Calculated properties

At the r2SCAN+rVV10 level, a free-standing Hf₀.₅Zr₀.₅O₂ slab (parent phase: polar orthorhombic Pca21, orientation: (001), cation layers: 4) (each surface takes up 2 H₂O per 26 Å² cell, polar direction c, Hf and Zr ordered in alternate layers, face polarities refer to the film as cut) (remark: not checked against measurements; the film left that phase as it relaxed, and what it became depends on the search) shows a slab energy in excess of the bulk crystal and free H₂O at 0 K, divided by the total area of both surfaces of -0.143 J/m² and an energy measured from the monoclinic (P21/c) bulk and a reservoir of free H₂O at 0 K of -19.6 meV per cation.
At the one-shot HSE06 on r2SCAN+rVV10 orbitals and geometries level, a freestanding (001)-oriented tetragonal HfO₂ (P42/nmc) thin film with a thickness of 6 cation layers (hkl in the 3.6 × 3.6 × 5.2 Å cell setting, 4 H₂O/25 Å² adsorbed on each face) (remark: not checked against measurements; the film left that phase as it relaxed, and what it became depends on the search) shows a slab energy in excess of the bulk crystal and free H₂O at 0 K, divided by the total area of both surfaces of -1.008 J/m² and an energy measured from the monoclinic (P21/c) bulk and a reservoir of free H₂O at 0 K of -111.2 meV per cation.
According to PBEsol on r2SCAN+rVV10 geometries, a free-standing ZrO₂ slab (parent phase: polar orthorhombic Pca21, orientation: (011), cation layers: 8) (polar axis [001], adsorbed species: OH⁻ (positive face) and H⁺ (negative face), 2 each per 38 Å²) (remark: not checked against measurements; includes the effect of the field from its faces' net charge) has a slab energy in excess of the bulk crystal and free H₂O at 0 K, divided by the total area of both surfaces of 0.900 J/m² and an energy measured from the monoclinic (P21/c) bulk and a reservoir of free H₂O at 0 K of 317.9 meV per cation.